Calculated properties

clean Mo(110) vs. a-Si3N4, σ(NH2) = 4.3 nm⁻², σ(NH) = 4.3 nm⁻², initial uptake of bis(tert-butylimido)bis(dimethylamido)molybdenum after the inhibitor pyridine (100 Pa; a layer with a one-molecule gap in each cell wherever it stays), precursor partial pressure 10 Pa by transition-state theory on rev-vdW-DF2//r²SCAN+rVV10 (no better than guessing on published processes) (remark: this method missed its lab check on sticking probabilities; first steps on ideal surfaces, not a film's selectivity; one patch of a glass that a learned potential made; the limits are for a further step that takes 1 s or no time; the slab has a lower form; this approach missed its lab check on selectivity; uptake on Mo(110) is rough) -> lower bound on the uptake rate on Mo(110) relative to that on Si3N4 at 150 °C, as log10 -22.6, lower bound on the uptake rate on Mo(110) relative to that on Si3N4 at 250 °C, as log10 -18.5, lower bound on the uptake rate on Mo(110) relative to that on Si3N4 at 350 °C, as log10 -16.4, upper limit of log10 of the uptake rate on Mo(110) over that on Si3N4 at 150 °C -18.6, upper limit of log10 of the uptake rate on Mo(110) over that on Si3N4 at 250 °C -15.2, upper limit of log10 of the uptake rate on Mo(110) over that on Si3N4 at 350 °C -12.9